Pd5Mg in P-62m, with the lattice vectors of Pd5Zn | r2SCAN | bulk resistivity at room temperature: 18.8 μΩ cm
ZrW2AlC2 in P63/mmc | r2SCAN | bulk resistivity at room temperature: 86.4 μΩ cm